| crystal | case | method | remark | energy of the segregated solute minus that at its most stable site in bulk Mo [eV] |
|---|---|---|---|---|
| Cl diffusion along the coincidence interface of Mo(110) with bcc Ta(110) | CSL-type match of 9:8 surface cells, in-plane rotation 19.5°, Ta strain 1.1% and 1.1% | RPBE | the same calculation in r2SCAN missed its lab check; an idealized interface; metastable, as the host can rebuild around the defect; the defect probably lies lower away from the interface; an atom of the conductor has entered the other material | -1.58 |
| W diffusion along the Σ11 (113)[1-10] symmetric tilt grain boundary in bcc Mo | - | RPBE | the same calculation in r2SCAN missed its lab check | 0.01 |
| interphase-boundary diffusion of Cl along coincidence-matched Mo(110)/N-terminated WC-prototype TaN(0001) | commensurate 15:14 interface supercell, rotated 0.4°, TaN strained 1.4%/-0.7% | r²SCAN | this method missed its lab check; an idealized interface | -1.52 |